We ran r2SCAN+rVV10 on a free-standing (100) slab of tetragonal (P42/nmc) ZrO₂ with 8 cation layers (Miller indices referred to a 3.6 × 3.6 × 5.2 Å cell, 1 NH₃ adsorbed per 37 Å² surface cell on each side) (remark: the same calculation in HSE06 missed its lab check; it may have no barrier to the lower form; sensitive to the arrangement of H; only metastable; the k-mesh can miss a band edge) and found that its mean bulk-based ionization potential (IP) of the top and bottom surfaces is 6.33 eV.